Computed values

Formula & Space group & Case & Method & Result \\
\hline
CuSr2Si & R3m, #160 & K_Sr (site 2 of 2), site fraction 1/26 & DFT (r2SCAN) & lattice parameter along the a axis 4.215 Å; cell parameter along the c axis 24.75 Å; mean distance between the dopant and its 6 nearest neighbours 3.407 Å; relative change in volume per atom 0.456 % \\
AgBa4As & P2/m, #10 & - & DFT (PBEsol) & V/N 49.3 Å³/atom \\
triclinic CaGe2O5 & - & Rh_Ge (site 1 of 3), site fraction 1/8 & mBEEF & net magnetic moment of the simulation cell (spin only) 1 Bohr magnetons; maximum site-projected spin moment 0.549 Bohr magnetons \\
IrRhAl2 & Fm-3m & (110) surface, 6.3 Å film & DFT (r2SCAN) & surface formation energy 2.11 J/m2 \\